* gaseous Hf(OtBu)2, name: bis(tert-butoxo)hafnium: G0W0@ωB97X-D3(BJ)//ωB97X-D3(BJ) (remark: not checked against measurements) binding energy of occupied level 1 (counted from the highest, with levels of like energy grouped) 6.3 eV, binding energy of occupied level 2 (counted from the highest, with levels of like energy grouped) 10.4 eV, binding energy of occupied level 3 (counted from the highest, with levels of like energy grouped) 10.7 eV, binding energy of occupied level 4 (counted from the highest, with levels of like energy grouped) 12.6 eV, binding energy of occupied level 5 (counted from the highest, with levels of like energy grouped) 13.1 eV, binding energy of occupied level 6 (counted from the highest, with levels of like energy grouped) 13.2 eV
* hexagonal boron nitride, complex formed by Si incorporated on the B sublattice and Mg incorporated on the B sublattice, at the measured lattice, charge +1, spin 1/2, about C1 symmetry, nucleus: Mg with 4 N at 1.92 to 2.19 Å, part of the defect, 2.0 Å from the atom with the most spin: HSE06 hybrid DFT (remark: the isotropic part lacks core polarization) principal ²⁵Mg hyperfine value (smallest in size) 5.32 MHz, principal ²⁵Mg hyperfine value (middle in size) 7.51 MHz, principal ²⁵Mg hyperfine value (largest in size) 7.86 MHz
* c-indium sesquioxide, N interstitial, q = +3, without phonon-carrier scattering: HSE06 (partly with r2SCAN force constants) + T-matrix and Boltzmann transport (remark: the same calculation in r2SCAN missed its lab check on dopants that give free carriers; the defect's scattering is probably a little low; rough, as an atom is too loosely held to be harmonic) threshold defect concentration (lowering the lattice thermal conductivity at 300 K by 10%) 2.7e+19 cm⁻³, threshold defect concentration (lowering the lattice thermal conductivity at 300 K by 50%) 4.8e+20 cm⁻³
* the reaction Pt(CH3)3(Cp)* → Pt(cyclo[CCHCHCHCH])(CH3)3* + H* on Si-terminated PtSi(011) (axes b < a < c) precovered with 2.5 H per nm², 1.58 nm² cell: harmonic transition-state theory on r2SCAN+rVV10//rev-vdW-DF2 (remark: the same calculation in rev-vdW-DF2 missed its lab check on clean surfaces' barriers; may be too fast, as any rise to the separated fragments isn't counted) log10 of the forward rate constant in s⁻¹ (200 °C) 7.4, log10 of the forward rate constant in s⁻¹ (300 °C) 8.3, log10 of the forward rate constant in s⁻¹ (400 °C) 8.8
* clean InAs(001) with the β2(2×4) reconstruction, reaction SiH4(g) → SiH3* + H* (dissociative adsorption; SiH3 goes to the As atom and H to the In atom) at a threefold atom at the trench's edge and the dimer atom that it bears (bare In and bare As), 2.96 nm² surface cell: transition-state theory on r2SCAN+rVV10 (remark: this method missed its lab check on barriers) log10 of the rate of crossing the barrier in s⁻¹ (from the gas at 1 Torr, per free site, 400 °C) -3.6, log10 of the rate of crossing the barrier in s⁻¹ (from the gas at 1 Torr, per free site, 550 °C) -2.3, log10 of the rate of crossing the barrier in s⁻¹ (from the gas at 1 Torr, per free site, 700 °C) -1.4, log10 of the rate constant of crossing the barrier in s⁻¹ (from the adsorbed state, 400 °C) 3.1, log10 of the rate constant of crossing the barrier in s⁻¹ (from the adsorbed state, 550 °C) 4.7, log10 of the rate constant of crossing the barrier in s⁻¹ (from the adsorbed state, 700 °C) 5.8
* SiO₂ on (001) silicon, added F atom (bonded to 1 Si at 1.67 Å; 0.6 Å into the amorphous SiO2 from the interface) at a regular Si-Si bond with added F (charge -1; 0.3 Å into the amorphous SiO2 from the interface) in a stack: r2SCAN ΔSCF on HSE06 geometries (remark: atoms' shifts narrowly missed their lab check; one small model of the interface; the passivant doesn't stay bonded at the defect) core-level F 1s binding energy (from the valence band maximum of Si, calibrated to one measured line) 683.78 eV
* an O vacancy with added F near the interface of orthorhombic Hf0.5Zr0.5O2(100) on amorphous SiO2, 5.7 Å into the amorphous SiO2 from interface 1: HISS (remark: one site in one model; not checked against measurements) binding energy (positive if bound) relative to a free F atom (charge 0 before and after) 4.63 eV, binding energy (positive if bound) relative to a free F atom (Fermi level at the CBM of orthorhombic Hf0.5Zr0.5O2) 5.03 eV
* wurtzite-structure ZnS with 16.7% of its cation sites occupied by Mg, zero external stress, random alloy modelled by one Zn₄₀Mg₈S₄₈ SQS: r2SCAN+rVV10 (remark: not checked against measurements) longitudinal sound speed along c at open circuit 6.12 km/s
* Ne/V_C-graphene (one Ne atom, single vacancy, free-standing sheet), at the top of the permeation barrier: RPBE-D3(0) on r2SCAN+rVV10 geometries (remark: a lower path may be missing) net spin moment 0.00 μB, size of the largest atomic moment that opposes the main one (in its PAW sphere) 0.42 μB, size of the largest atomic moment (in its PAW sphere) 0.42 μB
* amorphous In-Ga oxide (In:Ga = 2:1), In atom (bonded to 5 O; to 6 O without the defect; 2.39 Å from the defect) at an O vacancy (charge +2; the missing O was bonded to 3 In and 1 Ga; nearest metals In at 2.4 Å, Ga at 2.5 Å, In at 2.5 Å, In at 2.6 Å and Ga at 3.3 Å): LAK on r2SCAN geometries (remark: such values missed their lab check, which had only other elements; a learned potential made the glass; includes a lasting rearrangement of the glass) quadrupole coupling C_Q of ¹¹⁵In 355 MHz
* amorphous 1:4:1 indium-gallium-zinc oxide, Ga atom (bonded to 4 O; 3.50 Å from the defect) at an O vacancy holding two H (charge 0; as two H on metals; the missing O was bonded to 2 Ga and 1 Zn; nearest metals Ga at 1.8 Å, Ga at 2.4 Å, Zn at 2.6 Å, Ga at 3.0 Å and Ga at 3.6 Å): HSE06 on r2SCAN geometries (remark: such values missed their lab check; a learned potential made the glass; includes a lasting rearrangement of the glass) quadrupole coupling C_Q of ⁷¹Ga 9.6 MHz
* hexagonal zirconium diboride [P6/mmm], vacancy-mediated Mn diffusion, substituting for Zr, as a complex with a vacant Zr site: PBEsol on r2SCAN geometries (remark: not checked against measurements; may not be converged with the cell's size) solute-vacancy binding energy (positive if they attract) 0.05 eV
* one additional N atom incorporated in an amorphous Ru₇₀Ta₃₀ matrix, in one cell, at the highest saddle of the easiest endless path, with nearby atoms Ru 1.94, Ru 2.00, Ru 2.00, Ta 2.27, Ta 2.46, Ta 2.60 Å away, without zero-point energy: PBEsol on rescaled r2SCAN geometries (remark: not checked against measurements; for H in metallic glasses such barriers are mostly above the measured ones; a learned potential made the glass) activation energy of permeation (per atom, from N2 gas) 0.32 eV, activation energy of diffusion 1.64 eV
* (0001) surface of β-Si₃N₄ covered with NH₂ (6.0 nm⁻²) and NH (6.0 nm⁻²), reaction N-H* + AlBr3 → N-AlBr2* + HBr (first ligand exchange), 1.50 nm² supercell: r2SCAN+rVV10 length of the new Al-N bond in the product 1.83 Å
* oxygen-assisted abstraction CH₃OH* + O* → CH₃O* + OH* on Ru(0001) precovered with 9.8 O per nm², surface cell area 1.02 nm²: RPBE//rev-vdW-DF2 (remark: not checked against measurements) reaction energy (each species adsorbed separately) 0.35 eV
* a-In-Zn-O (cation ratio In:Zn = 5:1), O atom (bonded to 3 In at 2.07 Å), pristine, quenched model 4: HSE06 on r2SCAN geometries (remark: such values missed their lab check; a learned potential made the glass) quadrupole coupling C_Q of ¹⁷O 6.13 MHz
* amorphous In-Ga-Zn oxide (In:Ga:Zn = 4:2:3), O atom (bonded to 3 In and 1 Zn; 3.06 Å from the defect) at an O vacancy (charge +2; the missing O was bonded to 2 In, 1 Ga and 1 Zn; nearest metals In at 2.1 Å, Zn at 2.3 Å, Ga at 2.5 Å, In at 2.7 Å and In at 3.4 Å): HSE06 on r2SCAN geometries (remark: such values missed their lab check; a learned potential made the glass) quadrupole coupling C_Q of ¹⁷O 2.51 MHz
* gas-phase abstraction pathway from Zn(C₂H₅)₂ + NH₂ to Zn(C₂H₄)(C₂H₅) + NH₃: transition-state theory with Eckart tunneling on PBE0-D3(BJ)//ωB97X-D3(BJ) (remark: overstated, as the saddle lies below the reactants) log10 of the rate constant in cm³ molecule⁻¹ s⁻¹ (100 °C, high-pressure limit) -9.4, log10 of the rate constant in cm³ molecule⁻¹ s⁻¹ (200 °C, high-pressure limit) -9.9, log10 of the rate constant in cm³ molecule⁻¹ s⁻¹ (300 °C, high-pressure limit) -10.4, log10 of the rate constant in cm³ molecule⁻¹ s⁻¹ (400 °C, high-pressure limit) -10.7
* amorphous HfO₂ with fluorine, reconstructed, recoil ejection of O from the surface, outward normal impulse on the oxygen atom, bound to the surface via 3 hafnium neighbors and recessed 3.15 Å from the highest atom, 1.19 nm² simulation cell at 0 K: PBEsol on r2SCAN geometries (remark: not checked against measurements; a learned potential made the glass) frozen-atom removal energy (to take neutral O far away with every atom frozen) 9.92 eV
* hydroxylated monoclinic ZrO2(001), with 7.5 bridging OH per nm², reaction O-TiCl3* + H2O → O-TiCl2(OH)* + HCl (co-reactant's ligand exchange; following O-H* + TiCl4 → O-TiCl3* + HCl; the grafted Ti is bonded to two O and one OH of the surface), 1.07 nm² cell: r2SCAN+rVV10 (remark: not checked against measurements) adsorption energy before reaction (negative if bound) -1.31 eV, reaction energy (from the separated reactants to the separated products) 0.35 eV, reaction energy (from the separated reactants to the separated products, at the best site found) -0.07 eV, reaction energy (from the separated reactants to the adsorbed products, before desorption) -0.32 eV, desorption energy of the gaseous product 0.67 eV
* amorphous In-Ga-Zn oxide (In:Ga:Zn = 2:1:3), Zn atom (neighbours O at 1.97, 2.02 and 2.04 Å; H at 1.70 Å; nearest metal Zn at 2.99 Å; 1.7 Å from the defect) at two interstitial H from a split H2 (charge 0; as one H on metal and a hydroxyl; the metals nearest to either H are Zn at 1.7 Å, Zn at 1.8 Å, Zn at 2.2 Å, In at 2.6 Å and In at 2.8 Å): HSE06 on r2SCAN geometries (remark: such values missed their lab check; a learned potential made the glass) quadrupole coupling C_Q of ⁶⁷Zn -8.4 MHz, field-gradient asymmetry η 0.64
* buckled-dimer Si₀.₅Ge₀.₅(100)p(2×2) surface without adsorbates, O atom (in OH; bonded to H, and to Si of the surface) of reacted H2O2 (split into OH (on Ge and Si) and OH (on Si)), areal coverage of 0.82 per square nanometer: PBEsol ΔSCF on r2SCAN+rVV10 geometries (remark: not checked against measurements; one random arrangement of the alloy; other products may be lower) core-level O 1s binding-energy shift (relative to O bonded to H and O in gaseous H2O2) -3.91 eV
* gas-phase proton-transfer reaction Ta(CH₃)₃(OH)Cl + H₂O → Ta(CH₃)₃(OH)₂ + HCl: PBE0-D3(BJ)//ωB97X-D3(BJ) (remark: the same calculation in ωB97M-V missed its lab check on transition metals' reaction enthalpies) reaction enthalpy at 298 K 23.3 kJ/mol
* (0001)-oriented wurtzite Al₀.₈₆Sc₀.₁₄N between short-circuited (110)-oriented WSi₂ electrodes, 8 cation planes thick, ordered alloy with zigzag chains of the rarer cation, tetragonal WSi2 strained to fit the film, abrupt single-domain model, at the interface that the polarization points away from: r2SCAN+rVV10 (remark: not checked against measurements; the electrode is strained by up to 7.7%; an electrode reconstructed) areal density of contacts from the film's N to the electrode's Si 6.6 per nm², shortest length of contacts from the film's N to the electrode's Si 1.81 Å, mean length of contacts from the film's N to the electrode's Si 1.82 Å, areal density of contacts from the film's N to the electrode's W 4.9 per nm², shortest length of contacts from the film's N to the electrode's W 2.15 Å, mean length of contacts from the film's N to the electrode's W 2.27 Å